{"formula": "HfSnO4 (hafnium tin oxide)", "sg": "Cmmm, no. 65", "xc": "MACE-MPA-0 (machine-learned potential)", "average volume per atom [Å3/atom]": 12.7}
{"formula": "Mg3Cd3SeTe5", "sg": "Cm, no. 8", "xc": "MACE-MPA-0+D3(BJ) (machine-learned potential)", "average volume per atom [Å3/atom]": 33.0}